{"formula": "isolated TiO2(101) slab of 4 cation layers cleaved from bulk anatase (I41/amd)", "case": "2×1 cell, on both faces each of 1 O replaced by 2 Cl, 39 Å² cell", "xc": "r²SCAN+rVV10", "remark": "not checked against measurements", "cation interlayer distance d_1,2, counted from the surface and averaged over the two sides of the slab [angstrom]": 3.535, "cation interlayer distance d_2,3, counted from the surface and averaged over the two sides of the slab [angstrom]": 3.523}
{"formula": "a free-standing (0001) film of 4 cation layers cut from hexagonal (P-3m1) La2O3", "case": "indexed on a 3.9 × 3.9 × 6.1 Å cell, 2×2 cell, with 3 NH3 taken up on each face per 53 Å² cell", "xc": "r²SCAN+rVV10", "remark": "not checked against measurements", "cation interlayer distance d_1,2, counted from the surface and averaged over the two sides of the slab [angstrom]": 2.979, "cation interlayer distance d_2,3, counted from the surface and averaged over the two sides of the slab [angstrom]": 3.106}
{"formula": "substrate-free ZrO2 film 2 cation layers thick, cut parallel to the (001) plane of the tetragonal P42/nmc crystal", "case": "top and bottom surfaces each with 2 H2O added per 26 Å², Miller indices of the 3.6 × 3.6 × 5.2 Å cell", "xc": "r²SCAN+rVV10", "remark": "not checked against measurements; it may have no barrier to the lower form; sensitive to the arrangement of H; only metastable", "interlayer spacing between cation layers 1 and 2 (numbered from the surface with the higher vacuum level) [angstrom]": 2.553}
{"formula": "a free-standing (101) film of 8 cation layers cut from non-polar orthorhombic (Pbcn) Hf0.5Zr0.5O2", "case": "indexed on a 4.9 × 5.7 × 5.2 Å cell, Hf and Zr in alternate planes, bare", "xc": "r²SCAN+rVV10", "remark": "not checked against measurements; it may have no barrier to the lower form; only metastable", "interlayer spacing between cation layers 1 and 2 (numbered from the surface with the higher vacuum level) [angstrom]": 0.855}